Computed values

hcp Ru(10-11) roughened by a half-monolayer strip of its own atoms between two straight steps, cut with its top layer 0.34 Å above the next, steps about 14.6 Å apart, 79 Å² surface cell by r2SCAN meta-GGA (remark: not checked against measurements) -> k∥-conserving fraction of electron reflection 0.29, probability of electron reflection into another band 0.53
bcc Mo(110) with one surface Mo vacancy per cell, 112 Å² surface cell by r2SCAN meta-GGA (remark: not checked against measurements) -> k∥-conserving fraction of electron reflection 0.62, probability of electron reflection into another band 0.24
CsCl-type RhAl(110) + 1 adsorbed N atom per cell, 100 Å² surface cell by r2SCAN meta-GGA (remark: not checked against measurements; a wider cell would probably scatter more) -> k∥-conserving fraction of electron reflection 0.81, probability of electron reflection into another band 0.13